{"compound": "ZnSe (F-43m) with N on 6.25% of the Se sites (1.4×10²¹ cm⁻³)", "system": "periodic array of neutral dopants, at the undoped r2SCAN lattice, no spin-orbit coupling", "method": "r²SCAN", "remark": "the same calculation in HSE06 missed its lab check", "theoretical change in the band gap (undoped host with as many holes in jellium) [eV]": 0.037, "rise of the absorption edge (undoped host with as many holes in jellium) [eV]": 0.463, "optical effective mass (undoped host with as many holes in jellium) [m_e]": 0.724, "unscreened plasma energy (undoped host with as many holes in jellium) [eV]": 1.62}
{"compound": "wurtzite CdS (P63mc) with I on 1.39% of the S sites (2.8×10²⁰ cm⁻³)", "system": "periodic array of neutral dopants, at the undoped r2SCAN+rVV10 lattice, no spin-orbit coupling", "method": "r²SCAN", "remark": "the same calculation in HSE06 missed its lab check", "theoretical change in the band gap (undoped host with as many electrons in jellium) [eV]": -0.008, "rise of the absorption edge (undoped host with as many electrons in jellium) [eV]": 0.762, "optical effective mass (undoped host with as many electrons in jellium) [m_e]": 0.304, "unscreened plasma energy (undoped host with as many electrons in jellium) [eV]": 1.12}
{"compound": "Si-doped AlP (F-43m, 6.25% of Al sites substituted, 1.5×10²¹ cm⁻³)", "system": "neutral dopants on a regular lattice, r2SCAN cell of the dopant-free crystal, SOC off", "method": "r²SCAN", "remark": "the same calculation in HSE06 missed its lab check", "theoretical change in the band gap (undoped host with as many electrons in jellium) [eV]": -0.021, "optical effective mass (undoped host with as many electrons in jellium) [m_e]": 0.455, "unscreened plasma energy (undoped host with as many electrons in jellium) [eV]": 2.15}
{"compound": "N-doped ZnTe (F-43m, 5.6×10²⁰ cm⁻³, 3.12% of Te sites substituted)", "system": "periodically repeated neutral impurity, at the pure host's r2SCAN+rVV10 lattice constants, SOC not included", "method": "LAK on r²SCAN geometries", "remark": "the same calculation in HSE06 missed its lab check", "theoretical change in the band gap (undoped host with as many holes in jellium) [eV]": 0.003, "rise of the absorption edge (undoped host with as many holes in jellium) [eV]": 0.293, "optical effective mass (undoped host with as many holes in jellium) [m_e]": 0.530, "unscreened plasma energy (undoped host with as many holes in jellium) [eV]": 1.20}
{"compound": "Te-doped BP (F-43m, 6.7×10²⁰ cm⁻³, 1.56% of P sites substituted)", "system": "neutral dopants on a regular lattice, r2SCAN cell of the dopant-free crystal, SOC off", "method": "HSE06 on r²SCAN geometries", "remark": "this method missed its lab check", "theoretical change in the band gap (undoped host with as many electrons in jellium) [eV]": -0.021, "optical effective mass (undoped host with as many electrons in jellium) [m_e]": 0.368, "unscreened plasma energy (undoped host with as many electrons in jellium) [eV]": 1.58}
{"compound": "anatase TiO2 (I41/amd) with W at 3.12% of the Ti positions and a dopant density of 9.1 × 10²⁰ /cm³", "system": "neutral dopants on a regular lattice, r2SCAN cell of the dopant-free crystal, SOC off", "method": "LAK on r²SCAN geometries", "remark": "the same calculation in HSE06 missed its lab check", "theoretical change in the band gap (undoped host with as many electrons in jellium) [eV]": 0.083, "optical effective mass (undoped host with as many electrons in jellium) [m_e]": 1.14, "unscreened plasma energy (undoped host with as many electrons in jellium) [eV]": 1.49}
{"compound": "ZnTe (F-43m) with Br on 6.25% of the Te sites (1.1×10²¹ cm⁻³)", "system": "periodic array of neutral dopants, at the undoped r2SCAN+rVV10 lattice, no spin-orbit coupling", "method": "TASK on r²SCAN geometries", "remark": "the same calculation in HSE06 missed its lab check", "theoretical change in the band gap (undoped host with as many electrons in jellium) [eV]": -0.040}
{"compound": "Si-doped BAs (F-43m, 6.25% of As sites substituted, 2.3×10²¹ cm⁻³)", "system": "neutral dopants on a regular lattice, r2SCAN cell of the dopant-free crystal, SOC off", "method": "TASK on r²SCAN geometries", "remark": "the same calculation in HSE06 missed its lab check", "theoretical change in the band gap (undoped host with as many holes in jellium) [eV]": 0.039, "optical effective mass (undoped host with as many holes in jellium) [m_e]": 0.343, "unscreened plasma energy (undoped host with as many holes in jellium) [eV]": 3.03}